Calculated properties

According to r²SCAN+rVV10, atomic H adsorbed on GaAs(100)-(2×2), ending in As-S pairs (coverage 0.78 per nm²) (remark: a bond of the surface opens) has a net charge of the adsorbed species by Bader partitioning of 0.04 e, a vacuum level shift upon adsorption of 0.00 eV and an adsorbate magnetic moment, Hirshfeld spin analysis, magnitude of 0.03 μ_B.